Calculated properties

hybrid DFT (HSE06) run on PdNiGeSi [Pmc2_1, #26] finished: volume = 13.9 Å³ per atom